RPBE//r2SCAN+rVV10 gives the ligand transfer O* + SiF4 → O-SiF3* + F*, which hands F to a top Al atom (originally bonded to 3 O) on bare amorphous Al₂O₃ surface (1.11 nm² surface cell) (remark: not checked against measurements; one patch of a glass that a learned potential made; the saddle may be that of another motion) a barrier height measured from the adsorbed state of -0.06 eV, a relative energy of the transition state, with the separated reactants as zero of -1.19 eV, an activation energy of the reverse reaction of 0.14 eV and an overall activation barrier (maximum energy increase from any state to a subsequent one) of 0.00 eV.